| crystal | space group | theory | formation energy [eV per atom] |
|---|---|---|---|
| Zr4Ti4CuAg3 | I4mm | rVV10 | -0.1 |